* amorphous In-Zn-O with In:Zn = 1:2, O atom (bonded to 2 In and 2 Zn; 2.75 Å from the defect) at interstitial H (charge -1; as H on metal; nearest metals In at 1.9 Å, In at 2.0 Å, Zn at 2.8 Å, In at 2.9 Å and Zn at 3.1 Å): r2SCAN (remark: not checked against measurements; a learned potential made the glass; usually not the lowest form at this charge; without the cell's charged background, about 0.2 eV higher per unit of positive charge; with the core hole its sign may differ) ΔE_B(O 1s, initial state) with respect to the pristine-film O average -0.13 eV, initial-state ΔBE(O 1s) vs. the same atom without the defect -0.25 eV
* amorphous In-Ga oxide (In:Ga = 2:1), O atom (bonded to 3 In and 1 Ga; 3.11 Å from the defect) at interstitial H (charge -1; as H on metal; nearest metals In at 2.0 Å, In at 2.0 Å, Ga at 3.0 Å, Ga at 3.2 Å and In at 3.5 Å): r2SCAN (remark: not checked against measurements; a learned potential made the glass; usually not the lowest form at this charge; includes a lasting rearrangement of the glass; without the cell's charged background, about 0.2 eV higher per unit of positive charge; with the core hole its sign may differ) ΔE_B(O 1s, initial state) with respect to the pristine-film O average -0.17 eV, initial-state ΔBE(O 1s) vs. the same atom without the defect -0.06 eV